Computed values

w-ZnO with a 180° domain wall on (10-10), zigzag-type domain wall, IDB* configuration, strained biaxially by +3% transverse to the polar axis
functional: r2SCAN+rVV10
d_mean(Zn) inside a domain: 1.988 Å
mean bond distance around Zn atoms at the domain wall: 1.990 Å
d_mean(Zn) at the domain-wall-motion transition state: 2.007 Å